- AuAg2Sn (I-4m2): MS-PBEl density of states within about 0.2 eV of the Fermi level 0.212 states/eV per atom, mean Fermi velocity 10.47 10⁵ m/s
- RhCu₃Al₆ (P3m1): DFT (PBEsol) density of states within about 0.2 eV of the Fermi level 0.183 states/eV per atom, shear modulus (Hill average) 79.96 GPa, Young's modulus (Hill average) 197.7 GPa, elastic constant C11 225.1 GPa, elastic constant C12 84.29 GPa, elastic constant C13 51.72 GPa
- Zr₂PtSi₂Ge (Pmn2₁), (1 0 0) surface, 4.0 Å thin film: HSEsol density of states within about 0.2 eV of the Fermi level 0.447 states/eV per atom
- SrScSb (P4/nmm), (100) surface, 4.5 Å film: WC density of states within about 0.2 eV of the Fermi level 1.289 states/eV per atom
- TaPd₆Cu₅, (010) slab, thickness ≈ 12 Å, indexed as {110} in the underlying tetragonal cell, Ag substituted for the outermost Cu: DFT (r2SCAN) density of states within about 0.2 eV of the Fermi level 0.299 states/eV per atom
- WAgCu, (100) slab, approximately 11 Å thick, with Ru on the outermost Ag sites: AM05 density of states within about 0.2 eV of the Fermi level 0.682 states/eV per atom
- AgCu5 (Cmmm), (010) surface, 10.9 Å film: DFT (r2SCAN) (remark: doubtful) density of states within about 0.2 eV of the Fermi level 0.264 states/eV per atom
- NiV₂Se₄, (010) slab, approximately 8 Å thick, with Te on the outermost Se sites: vdW-DF-cx density of states within about 0.2 eV of the Fermi level 0.724 states/eV per atom, spin polarisation near the Fermi level 5.38 %, largest spin moment on one atom 1.171 μB
- Fe2Al (I4/mmm), (100) surface, 7.2 Å film: r2SCAN+rVV10 density of states within about 0.2 eV of the Fermi level 0.456 states/eV per atom, spin polarisation near the Fermi level -22.50 %, largest spin moment on one atom 2.958 μB
- MgGa₅ (C2/m), (1 1 0) surface, 11.0 Å thin film: BEEF-vdW (remark: doubtful) density of states within about 0.2 eV of the Fermi level 0.372 states/eV per atom
- MgNbCo₂, (110) slab, approximately 11 Å thick, with Ga on the outermost Mg sites: DFT (PBEsol) density of states within about 0.2 eV of the Fermi level 0.855 states/eV per atom, spin polarisation near the Fermi level 13.65 %, largest spin moment on one atom 0.354 μB
- MgPt5Ag2 (I4/mmm), (100) surface, 5.9 Å film: r2SCAN+SOC density of states within about 0.2 eV of the Fermi level 0.826 states/eV per atom
- CaNbO₃ (R3c), (112̄0) surface, 11.1 Å thin film: DFT (r2SCAN) density of states within about 0.2 eV of the Fermi level 0.331 states/eV per atom
- Sc₃As₂Se (Immm), (1 0 0) surface, 7.6 Å thin film: DFT (PBEsol) density of states within about 0.2 eV of the Fermi level 0.459 states/eV per atom
- Ag₄Cu (P4/nmm), (1 0 0) surface, 4.3 Å thin film: DFT (PBEsol) density of states within about 0.2 eV of the Fermi level 0.321 states/eV per atom
- CaLaCo4P4 (P4/mmm), (101) surface, 3.5 Å film: r2SCAN+SOC density of states within about 0.2 eV of the Fermi level 0.436 states/eV per atom, largest spin moment on one atom 1.291 μB, largest orbital moment on one atom, in size 0.062 μB
- Zr₃As₂ (Pnma), (1 0 0) surface, 10.5 Å thin film: WC density of states within about 0.2 eV of the Fermi level 0.909 states/eV per atom
- Al5Se8 (F-43m), (001) surface, 15.6 Å film: PBEsol+D3 density of states within about 0.2 eV of the Fermi level 0.333 states/eV per atom
- VPd (P4/nmm), (0 0 1) surface, 5.9 Å thin film: DFT (r2SCAN) (remark: doubtful) density of states within about 0.2 eV of the Fermi level 1.359 states/eV per atom
- Y2RhNiAl (Imm2), (100) surface, 4.1 Å film: r2SCAN+rVV10 (remark: doubtful) density of states within about 0.2 eV of the Fermi level 0.730 states/eV per atom
- V₅Al₂ (C2/m), (0 0 1) surface, 6.6 Å thin film: DFT (r2SCAN) density of states within about 0.2 eV of the Fermi level 1.145 states/eV per atom
- Ti₃Sb (I4/mcm), (1 0 0) surface, 10.4 Å thin film: DFT (r2SCAN) density of states within about 0.2 eV of the Fermi level 1.230 states/eV per atom
- Fe3Al4 (I4/mmm), (100) surface, 4.5 Å film: DFT (PBEsol) density of states within about 0.2 eV of the Fermi level 0.891 states/eV per atom, spin polarisation near the Fermi level -38.61 %, largest spin moment on one atom 2.568 μB
- YbIr, (110) slab, approximately 12 Å thick, with Ag on the outermost Ir sites: DFT (PBEsol) (remark: doubtful) density of states within about 0.2 eV of the Fermi level 0.447 states/eV per atom
- AuInBi (P3m1), (112̄0) surface, 9.4 Å thin film: BEEF-vdW (remark: doubtful) density of states within about 0.2 eV of the Fermi level 0.417 states/eV per atom
- ScHfRhCo (F-43m): DFT (r2SCAN) density of states within about 0.2 eV of the Fermi level 0.354 states/eV per atom, mean Fermi velocity 5.565 10⁵ m/s, spin polarisation near the Fermi level 66.64 %, largest spin moment on one atom 1.439 μB
- SrCa₂Zn₂ (I4/mmm), (1 0 0) surface, 9.8 Å thin film: TM density of states within about 0.2 eV of the Fermi level 0.900 states/eV per atom
- CaNi₄Si₆ (I4̄2m), (0 0 1) surface, 8.4 Å thin film: DFT (LDA) (remark: doubtful) density of states within about 0.2 eV of the Fermi level 0.445 states/eV per atom
- ordered GaAs₀.₅Sb₀.₅ (P2₁), (0 0 1) surface, 10.9 Å thin film: DFT (r2SCAN) density of states within about 0.2 eV of the Fermi level 0.333 states/eV per atom
- Mg₅Rh₄Ga₂ (P1̄), (0 0 1) surface, 14.9 Å thin film: optB86b-vdW density of states within about 0.2 eV of the Fermi level 0.355 states/eV per atom
- Ti₂Ta₅ (I4/mmm): BEEF-vdW density of states within about 0.2 eV of the Fermi level 1.703 states/eV per atom
- YbAuSb (P63mc), (10-10) surface, 8.1 Å film: DFT (PBEsol) (remark: doubtful: the average over energy may be far from the value at the Fermi level itself, and can even change the other way) density of states within about 0.2 eV of the Fermi level 3.684 states/eV per atom